First-principles data

With DFT (PBEsol), we obtain for SrRh₂SiAs (space group I4mm) a resistivity at 300 K of 34.8 μΩ cm.